DFT results

The neutral Cd vacancy (V_Cd) (next to 1 Se and 3 Te) in monoclinic Cd4Hg2Se3Te3 (space group Pm, No. 6) (24-atom cell) was studied in r²SCAN, where its mean outward NN displacement Δr around the defect equals -0.226 Å and its maximum host-atom displacement equals 0.258 Å.

Within r²SCAN, the neutral In vacancy (V_In) (4-fold site) in tetragonal RbIn4 intermetallic (space group I4/mmm, No. 139) (25-atom cell) is found to have a mean outward NN displacement Δr around the defect of 0.066 Å and a maximum host-atom displacement of 0.180 Å.

The neutral As vacancy (V_As) (next to 4 Ga) in monoclinic Ga7AlAs2Sb6 (space group Cm, No. 8) (32-atom cell) was studied in r²SCAN, where its mean outward NN displacement Δr around the defect equals -0.180 Å and its maximum host-atom displacement equals 0.716 Å.

A neutral Nb-on-Ta antisite (Nb_Ta) in rhombohedral TaNb5C3 (tantalum niobium carbide) (space group R3, No. 146) (36-atom cell) was studied in r²SCAN, where its mean outward NN displacement Δr around the defect equals 0.011 Å and its maximum host-atom displacement equals 0.011 Å.

The neutral Mo vacancy (V_Mo) in tetragonal MoNiAu2 intermetallic (space group P4mm, No. 99) (32-atom cell) was studied in r²SCAN, where its mean outward NN displacement Δr around the defect equals -0.055 Å and its maximum host-atom displacement equals 0.127 Å.

A neutral Hg vacancy in ZrHgS2 (space group R-3m) (28-atom cell) was studied in GGA-PBEsol, where its mean outward NN displacement Δr around the defect equals 0.108 Å and its maximum host-atom displacement equals 0.215 Å.

Within r²SCAN, the neutral Nb vacancy (V_Nb) (site 2 of 5) in tetragonal Nb14MoRh intermetallic (space group P4/mmm, No. 123) (32-atom cell) is found to have a mean outward NN displacement Δr around the defect of -0.088 Å and a maximum host-atom displacement of 0.091 Å.

The neutral Li vacancy (V_Li) (site 2 of 3) in monoclinic Li3LaAt6 (space group C2, No. 5) (30-atom cell) was studied in r²SCAN, where its mean outward NN displacement Δr around the defect equals 0.047 Å and its maximum host-atom displacement equals 0.079 Å.

Within r2SCAN+D3(BJ), a neutral Hf vacancy (site 1 of 2) in Hf2Sn2S7Se (space group P3m1) (36-atom cell) is found to have a mean outward NN displacement Δr around the defect of -0.225 Å and a maximum host-atom displacement of 0.838 Å.

The neutral Co vacancy (V_Co) in rhombohedral SrCoGe2 (strontium cobalt germanide) (space group R-3m, No. 166) (32-atom cell) was studied in r²SCAN, where its mean outward NN displacement Δr around the defect equals 0.020 Å and its maximum host-atom displacement equals 0.062 Å.

The neutral Sn vacancy (V_Sn) (site 3 of 3) in tetragonal La2Ag3CuSn4 intermetallic (space group P-4m2, No. 115) (30-atom cell) was studied in GGA-PBEsol, where its mean outward NN displacement Δr around the defect equals -0.570 Å and its maximum host-atom displacement equals 0.998 Å.

The neutral As vacancy (V_As) (site 1 of 2) in orthorhombic Y4As3Sb (space group Cmmm, No. 65) (32-atom cell) was studied in r²SCAN, where its mean outward NN displacement Δr around the defect equals 0.043 Å and its maximum host-atom displacement equals 0.046 Å.

The neutral Pd vacancy (V_Pd) (next to 6 Ni and 6 Pd) in monoclinic Pd3Ni2 intermetallic (space group C2/c, No. 15) (30-atom cell) was studied in GGA-PBEsol, where its mean outward NN displacement Δr around the defect equals -0.055 Å and its maximum host-atom displacement equals 0.138 Å.

The neutral As vacancy (V_As) in tetragonal MgNi4As2 (magnesium nickel arsenide) (space group P4_2/mnm, No. 136) (28-atom cell) was studied in r²SCAN, where its mean outward NN displacement Δr around the defect equals 0.093 Å and its maximum host-atom displacement equals 1.642 Å.

The neutral Ga vacancy (V_Ga) (site 1 of 2) in rhombohedral In2GaN3 (indium gallium nitride) (space group R3, No. 146) (24-atom cell) was studied in r²SCAN, where its mean outward NN displacement Δr around the defect equals 0.347 Å and its maximum host-atom displacement equals 0.436 Å.

A neutral N-on-P antisite (N_P) in tetragonal Ga3NP2 (space group I-4m2, No. 119) (30-atom cell) was studied in r²SCAN, where its mean outward NN displacement Δr around the defect equals -0.278 Å and its maximum host-atom displacement equals 0.322 Å.

Within GGA-PBEsol, a neutral Nb vacancy (15-fold site) in Nb5GaSn2 (space group C2/c) (32-atom cell) is found to have a mean outward NN displacement Δr around the defect of -0.001 Å and a maximum host-atom displacement of 0.209 Å.

A neutral Al-on-Pt antisite (Al_Pt) in cubic V6PtAl intermetallic (space group Pm-3, No. 200) (32-atom cell) was studied in r²SCAN, where its mean outward NN displacement Δr around the defect equals -0.016 Å and its maximum host-atom displacement equals 0.051 Å.

The neutral Ag vacancy (V_Ag) (next to 6 Ag, 3 In and 5 Mg) in orthorhombic Mg2Ag3In intermetallic (space group Cmmm, No. 65) (36-atom cell) was studied in r²SCAN, where its mean outward NN displacement Δr around the defect equals -0.035 Å and its maximum host-atom displacement equals 0.174 Å.

Within r²SCAN, a neutral N vacancy in LiCaN (space group P42/mmc) (24-atom cell) is found to have a mean outward NN displacement Δr around the defect of 0.049 Å and a maximum host-atom displacement of 0.170 Å.

A neutral Al-on-As antisite (site 5 of 7) in InGa4Al2As7 (space group R3m) (42-atom cell) was studied in r²SCAN, where its mean outward NN displacement Δr around the defect equals 0.029 Å and its maximum host-atom displacement equals 0.064 Å.

Within r²SCAN, a neutral S vacancy (site 2 of 2) in RbKSc2S4 (space group P-6m2) (32-atom cell) (remark: doubtful: the cells may be in different spin or electronic states, so their differences needn't come from the stated change) is found to have a mean outward NN displacement Δr around the defect of 0.087 Å and a maximum host-atom displacement of 0.087 Å.

The neutral Hf vacancy (V_Hf) (site 4 of 5) in tetragonal Hf12ZrAl3 intermetallic (space group P4/mmm, No. 123) (32-atom cell) was studied in r²SCAN, where its mean outward NN displacement Δr around the defect equals -0.014 Å and its maximum host-atom displacement equals 0.101 Å.

The neutral Ga vacancy (V_Ga) (site 1 of 3) in tetragonal La2Rh3AuGa4 intermetallic (space group P-4m2, No. 115) (30-atom cell) was studied in r²SCAN, where its mean outward NN displacement Δr around the defect equals -0.642 Å and its maximum host-atom displacement equals 0.660 Å.